Simulation summary

DFT-HSE06 run on hafnium(IV) silicate (HfSiO4) (space group #141), Pt_i defect finished: distance from the Pt atom to its nearest neighbour, Si (charge -4) = 2.30 Å